formula & symmetry & system & functional & remark & formation energy [eV] \\
\hline
Al$_{10}$Nb$_3$Ti$_3$ & Cmmm, orthorhombic & $\mathrm{V_{Al}}^{0}$ defect (next to 6 Al, 2 Nb and 4 Ti), 32-atom supercell, referenced to the pure elements & PBEsol & - & 2.6 \\
Ag4Al7 & P1 & neutral Ag vacancy (site 4 of 4), 33-atom cell, Al-rich & PET-OMat-S (machine-learned potential) & - & 0.4 \\
SnSSe & P3m1, trigonal & $\mathrm{Se_{S}}^{0}$ defect (site 3 of 4), 36-atom supercell, referenced to the pure elements & r2SCAN+D3(BJ) & - & 0.2 \\
CuB₂SnO₆ & P-1 & neutral Cu on the B site, 30 atoms per supercell, pure elements as reference & r2SCAN+rVV10 & doubtful: it includes the strain energy of another functional's geometry & 7.0 \\